Simulation summary

Compound  System  Theory  Remark  Result
amorphous Si<sub>3</sub>N<sub>4</sub> film surface with NH<sub>2</sub> and NH site densities of 4.3 and 4.3 nm⁻², respectively  reaction [C2H3O2]* + Mo(CO)6 → [C2H3O2]Mo(CO)5* + CO at a full inhibitor layer of acetic acid (bound by AcOH + NH2* → C2H3O2* + NH3; 4.3 per nm²), 1.16 nm² cell, gas at 10 Pa  transition-state theory on ωB97M-V//r2SCAN+rVV10  not checked against measurements; its edge-sharing tetrahedra may be unusually reactive; one patch of a glass that a learned potential made; the slab has a lower form; with estimated vibrations  k<sub>B</sub> T² d ln k/dT for the reaction from the adsorbed state at 250 °C 1.32 eV; log10 k<sub>fwd</sub> (k<sub>fwd</sub> in s⁻¹, adsorbed reactant) at 250 °C -0.6; lg(k<sub>rev</sub>/s⁻¹), T = 250 °C 8.6; log10 of the reaction probability at 250 °C -11.6
clean Mo(110)  reaction SiMe3(NHSiMe3) → C6H18NSi2* + H* (by C-H scission; SiMe3(NHSiMe3) = hexamethyldisilazane), 1.12 nm² cell, gas at 10 Pa  transition-state theory on r2SCAN+rVV10  this method missed its lab check on sticking probabilities; with estimated vibrations  k<sub>B</sub> T² d ln k/dT for the reaction from the adsorbed state at 250 °C 0.37 eV; log10 of the pre-exponential factor for the reaction from the adsorbed state in s⁻¹ at 250 °C 13.5; log10 k<sub>fwd</sub> (k<sub>fwd</sub> in s⁻¹, adsorbed reactant) at 250 °C 10.0; lg(k<sub>rev</sub>/s⁻¹), T = 250 °C -2.3; log10 of the reaction probability at 250 °C -0.1
methylated amorphous SiO<sub>2</sub> with 2.8 × 10¹⁴ Si-CH<sub>3</sub>/cm² and 1.4 × 10¹⁴ OH/cm² (SiOCH model)  reaction O-H* + HfCp(OMe)3 → O-Hf(C5H5)(OMe)2* + MeOH (HfCp(OMe)3 = (cyclopentadienyl)trimethoxohafnium), 1.45 nm² cell, gas at 10 Pa  transition-state theory on rev-vdW-DF2//r2SCAN+rVV10  this method missed its lab check on sticking probabilities; one patch of a glass that a learned potential made; the slab may have a lower form  k<sub>B</sub> T² d ln k/dT for the reaction from the adsorbed state at 250 °C 0.13 eV; log10 k<sub>fwd</sub> (k<sub>fwd</sub> in s⁻¹, adsorbed reactant) at 250 °C 11.9; lg(k<sub>rev</sub>/s⁻¹), T = 250 °C 9.3; log10 of the reaction probability at 250 °C -2.2
clean W(110)  reaction Ru(EtCp)2 → C14H17Ru* + H* (by C-H scission; Ru(EtCp)2 = bis(ethylcyclopentadienyl)ruthenium) at a full inhibitor layer of bis(dimethylamino)dimethylsilane (bound by SiMe2(NMe2)2 → SiC4H12N* + C2H6N*; 1.3 per nm²), less one molecule per cell,, 1.48 nm² cell, gas at 10 Pa  transition-state theory on optB88-vdW//r2SCAN+rVV10  not checked against measurements; with estimated vibrations  k<sub>B</sub> T² d ln k/dT for the reaction from the adsorbed state at 250 °C 0.66 eV; log10 k<sub>fwd</sub> (k<sub>fwd</sub> in s⁻¹, adsorbed reactant) at 250 °C 6.7; lg(k<sub>rev</sub>/s⁻¹), T = 250 °C 4.7; log10 of the reaction probability at 250 °C 0.0
amorphous Al<sub>2</sub>O<sub>3</sub> surface with an OH density of 7.2 nm⁻²  reaction O-H* + MoO2Cl2 → O-MoO2Cl* + HCl at a full inhibitor layer of (diethylamino)trimethylsilane (bound by SiMe3(NEt2) + H* → SiC3H9* + C4H11N; 2.7 per nm²), 1.11 nm² cell, gas at 10 Pa  transition-state theory on r2SCAN+rVV10  not checked against measurements; one patch of a glass that a learned potential made; the slab has a lower form; with estimated vibrations  k<sub>B</sub> T² d ln k/dT for the reaction from the adsorbed state at 400 °C 0.71 eV; log10 of the pre-exponential factor for the reaction from the adsorbed state in s⁻¹ at 400 °C 13.2; log10 k<sub>fwd</sub> (k<sub>fwd</sub> in s⁻¹, adsorbed reactant) at 400 °C 7.9; lg(k<sub>rev</sub>/s⁻¹), T = 400 °C 9.2; log10 of the reaction probability at 400 °C -6.0
clean Cu(111)  reaction Ru(EtCp)2 → C14H17Ru* + H* (by C-H scission; Ru(EtCp)2 = bis(ethylcyclopentadienyl)ruthenium) at a full inhibitor layer of butylphosphonic acid (bound by BuPO3H2 → PC4H10O3* + ½ H2; 5.4 per nm²), 1.48 nm² cell, gas at 10 Pa  transition-state theory on rev-vdW-DF2//r2SCAN+rVV10  not checked against measurements; a surface atom is drawn up, over an unknown barrier; from a constrained structure, not a true saddle; with estimated vibrations  k<sub>B</sub> T² d ln k/dT for the reaction from the adsorbed state at 250 °C 3.18 eV; log10 k<sub>fwd</sub> (k<sub>fwd</sub> in s⁻¹, adsorbed reactant) at 250 °C -16.7; log10 of the reaction probability at 250 °C -31.0
clean (100) surface of TiN  reaction [C4H9S]* + Mo(PhEt)2 → [C4H9S]Mo(PhEt)* + PhEt (Mo(PhEt)2 = bis(ethylbenzene)molybdenum) at a full inhibitor layer of butanethiol (bound by BuSH → C4H9S* + ½ H2; 5.6 per nm²), less one molecule per cell,, 1.78 nm² cell, gas at 10 Pa  transition-state theory on rev-vdW-DF2//r2SCAN+rVV10  not checked against measurements; from a constrained structure, not a true saddle; its electronic state is in doubt; the reference layer relaxed to a lower form; with estimated vibrations  k<sub>B</sub> T² d ln k/dT for the reaction from the adsorbed state at 250 °C 3.62 eV; log10 k<sub>fwd</sub> (k<sub>fwd</sub> in s⁻¹, adsorbed reactant) at 250 °C -22.1
amorphous HfO<sub>2</sub> surface with an OH density of 6.7 nm⁻²  reaction [C6H6N]* + HfCp2Cl2 → Cl* + [C6H6N]Hf(C5H5)2Cl (HfCp2Cl2 = dichlorobis(cyclopentadienyl)hafnium) at a full inhibitor layer of aniline (bound by aniline + OH* → C6H6N* + H2O; 4.2 per nm²), less one molecule per cell,, 1.19 nm² cell, gas at 10 Pa  transition-state theory on rev-vdW-DF2//r2SCAN+rVV10  not checked against measurements; from a constrained structure, not a true saddle; one patch of a glass that a learned potential made; with estimated vibrations  k<sub>B</sub> T² d ln k/dT for the reaction from the adsorbed state at 250 °C 2.07 eV; log10 k<sub>fwd</sub> (k<sub>fwd</sub> in s⁻¹, adsorbed reactant) at 250 °C -6.5; lg(k<sub>rev</sub>/s⁻¹), T = 250 °C -7.4; log10 of the reaction probability at 250 °C -17.9
clean Pt(111)  reaction MoCl5 → MoCl4* + Cl* at a full inhibitor layer of 3-hexyne (bound by hexyne → C6H9* + ½ H2; 3.0 per nm²), 1.67 nm² cell, gas at 10 Pa  transition-state theory on rev-vdW-DF2//r2SCAN+rVV10  not checked against measurements; a surface atom is drawn up, over an unknown barrier; an unconfirmed saddle; each molecule is taken to wait as the bound ion; the adsorbed precursor is ionized, so this holds only at about one per cell; with estimated vibrations  k<sub>B</sub> T² d ln k/dT for the reaction from the adsorbed state at 400 °C 2.30 eV; log10 k<sub>fwd</sub> (k<sub>fwd</sub> in s⁻¹, adsorbed reactant) at 400 °C -5.3; log10 of the site-normalised forward rate (s⁻¹) at 400 °C, reverse step neglected -8.9
model native oxide of Cu: Cu<sub>2</sub>O(100), bridging OH coverage 5.6 per nm²  reaction C4H12NOSi* + H2O → C4H13NOSi + OH* at a full inhibitor layer of bis(dimethylamino)dimethylsilane (bound by SiMe2(NMe2)2 + H* → SiC4H12N* + C2H7N; 1.4 per nm²), 1.43 nm² cell, gas at 10 Pa  transition-state theory on rev-vdW-DF2//r2SCAN+rVV10  r2SCAN+rVV10 missed its lab check on layers' densities and losses; the saddle may be that of another motion  k<sub>B</sub> T² d ln k/dT for the reaction from the adsorbed state at 250 °C 1.38 eV; log10 k<sub>fwd</sub> (k<sub>fwd</sub> in s⁻¹, adsorbed reactant) at 250 °C 0.0; lg(k<sub>rev</sub>/s⁻¹), T = 250 °C 12.3; log10 of the reaction probability at 250 °C -11.8
clean Ru(0001)  reaction IMe → C5H7N2* + H* (by C-H scission; IMe = 1,3-dimethylimidazol-2-ylidene), 1.01 nm² cell, gas at 10 Pa  transition-state theory on rev-vdW-DF2//r2SCAN+rVV10  this method missed its lab check on sticking probabilities  k<sub>B</sub> T² d ln k/dT for the reaction from the adsorbed state at 250 °C 0.60 eV; log10 k<sub>fwd</sub> (k<sub>fwd</sub> in s⁻¹, adsorbed reactant) at 250 °C 8.6; lg(k<sub>rev</sub>/s⁻¹), T = 250 °C 4.5; log10 of the reaction probability at 250 °C 0.0
bare WC(0001), ending in W  reaction SiMe3(NMe2) → C5H14NSi* + H* (by C-H scission; SiMe3(NMe2) = (dimethylamino)trimethylsilane), 0.88 nm² cell, gas at 10 Pa  transition-state theory on r2SCAN+rVV10  this method missed its lab check on sticking probabilities; a lower, reacted state exists  k<sub>B</sub> T² d ln k/dT for the reaction from the adsorbed state at 250 °C 0.21 eV; log10 of the pre-exponential factor for the reaction from the adsorbed state in s⁻¹ at 250 °C 11.9; log10 k<sub>fwd</sub> (k<sub>fwd</sub> in s⁻¹, adsorbed reactant) at 250 °C 9.9; lg(k<sub>rev</sub>/s⁻¹), T = 250 °C -6.6; log10 of the reaction probability at 250 °C 0.0
amorphous WO3 with 4.1 OH per nm² (a model of tungsten's native oxide)  reaction [C4H9S]* + MoO2Cl2 → Cl* + [C4H9S]MoO2Cl at a full inhibitor layer of butanethiol (bound by BuSH + OH* → C4H9S* + H2O; 4.1 per nm²), less one molecule per cell,, 1.46 nm² cell, gas at 10 Pa  transition-state theory on rev-vdW-DF2//r2SCAN+rVV10  not checked against measurements; from a constrained structure, not a true saddle; one patch of a glass that a learned potential made; with estimated vibrations  k<sub>B</sub> T² d ln k/dT for the reaction from the adsorbed state at 400 °C 1.21 eV; log10 k<sub>fwd</sub> (k<sub>fwd</sub> in s⁻¹, adsorbed reactant) at 400 °C 4.1; log10 of the reaction probability at 400 °C -8.7
a-TiO<sub>2</sub> surface terminated by OH (4.1 nm⁻²), with Ru(dmbd)(CO)<sub>2</sub> chemisorbed through loss of CO from Ru(dmbd)(CO)<sub>3</sub>  reaction Ru(dmbd)(CO)2* + H2 → Ru(dmbd)(CO)2(H2) (which leaves the surface), 1.46 nm² cell, gas at 10 Pa  transition-state theory on rev-vdW-DF2//r2SCAN+rVV10  not checked against measurements; one patch of a glass that a learned potential made  k<sub>B</sub> T² d ln k/dT for the reaction from the adsorbed state at 250 °C 0.61 eV; log10 k<sub>fwd</sub> (k<sub>fwd</sub> in s⁻¹, adsorbed reactant) at 250 °C 7.0; lg(k<sub>rev</sub>/s⁻¹), T = 250 °C 9.1; log10 of the reaction probability at 250 °C -5.6
amorphous Ta<sub>2</sub>O<sub>5</sub> surface with an OH density of 4.7 nm⁻²  reaction O-H* + Ru(tmm)(CO)3 → O-Ru(CO)3(tmm·H)* (Ru(tmm)(CO)3 = tricarbonyl(trimethylenemethane)ruthenium) at a full inhibitor layer of butanethiol (bound by BuSH + OH* → C4H9S* + H2O; 3.1 per nm²), 1.27 nm² cell, gas at 10 Pa  transition-state theory on rev-vdW-DF2//r2SCAN+rVV10  not checked against measurements; one patch of a glass that a learned potential made; the slab has a lower form; with estimated vibrations  k<sub>B</sub> T² d ln k/dT for the reaction from the adsorbed state at 250 °C 1.55 eV; log10 k<sub>fwd</sub> (k<sub>fwd</sub> in s⁻¹, adsorbed reactant) at 250 °C -2.3; lg(k<sub>rev</sub>/s⁻¹), T = 250 °C 0.6; log10 of the site-normalised forward rate (s⁻¹) at 250 °C, reverse step neglected -11.5